DFT results

[HSE] Co5GaC2 (Immm) (remark: not the ground state): calculated band gap E_g = 0.0 eV
[HSE] C49 TiSi2 (Cmcm): calculated band gap E_g = 0.0 eV; vs experiment: band gap 0 eV (C49, metallic, no gap)
[r²SCAN] Ge3Si5 (I-42m), Al substituting for Ge (site 1 of 2), 1 in 24: unit-cell edge length a = 5.522 Å, c lattice constant = 11.05 Å, mean distance between the dopant and its 4 nearest neighbours = 2.430 Å, relative variation of the volume per atom = 0.272 %
[TM] LaZr2Sn (Cmcm): DOS within ~0.2 eV of E_F = 1.178 states/eV per atom
[SevenNet-l3i5 (machine-learned potential)] Cd4HfSnO8 (P2/m), neutral native Cd interstitial (Cd_i), 28-atom supercell, referenced to the pure elements: formation enthalpy = 2.9 eV
[r²SCAN+SOC] Ti3Ta4SiC4 (P3m1), Hf substituting for Ta (Hf_Ta) (site 1 of 4), sublattice concentration 1/16: DOS within ~0.4 eV of E_F = 0.414 states/eV per atom
[rVV10] SnAt2 (P63mc), freestanding sheet, 2-layer slab: electron band mass = 0.17 mₑ
[HSE] Fr5BrClI3 (Cm): formation energy per atom = -1.8 eV atom⁻¹
[GAM] YScCu (P4/nmm), (101) surface, 11.1 Å film: vacuum work function = 2.6 eV
[HSE] HfZrTi2As2 (I4mm), neutral vacant Hf site (Va_Hf), 30-atom simulation cell: DOS within ~0.4 eV of E_F = 0.502 states/eV per atom
[r²SCAN+D3(BJ)] Ga4Al4TeSe7 (P3m1), Zn substituting for Ga (Zn_Ga) (site 2 of 4), sublattice concentration 1/16: substitution energy E_sub = 0.9 eV
[vdW-DF-cx] Lu2AuCu (Pmc21): DOS within ~0.4 eV of E_F = 0.711 states/eV per atom